| Crystal | Space group | System | Method | Remark | Work function Φ [eV] | experimental value |
|---|---|---|---|---|---|---|
| FeB-type TiSi | Pnma | (100) surface, 12.9 Å film | rVV10 | - | 3.22 | - |
| ThCr2Si2-type BaPd2As2 | I4/mmm | (100) surface, 8.9 Å film | DFT (PBEsol) | - | 3.78 | - |
| Al2CuS4 | - | isolated sheet | revPBE | doubtful | 6.59 | - |
| ZrTiBr2 | P3m1 | sheet, 1 layer | DFT-LDA | doubtful | 4.42 | - |
| Ta2MoCN2 | Amm2 | (010) surface, 4.5 Å film | DFT (r2SCAN) | - | 4.35 | - |
| ZrCu2P2 | P-3m1 | (0001) face, 12.2 Å thick | RPBE | - | 4.39 | - |
| Bi2SnSe2Te2 | R3m | isolated sheet, 2L | rev-vdW-DF2 | doubtful | 4.25 | - |
| WTa2 | P4/mmm | (110) face, 9.2 Å thick | DFT (PBE) | - | 4.72 | - |
| SnTiSe4 | P2/m | isolated sheet, 1L | DFT-LDA | - | 6.00 | - |
| SnCuInAg | Pmn21 | (100) face, 6.2 Å thick | DFT-LDA | - | 4.45 | - |
| NbZrN2 | P-6m2 | (11-20) face, 4.6 Å thick | AM05 | - | 3.11 | - |
| rutile VO2 | P42/mnm | (100) face, 9.1 Å thick | revPBE | - | 5.51 | VO2 (P21/c): work function = 4.81 eV |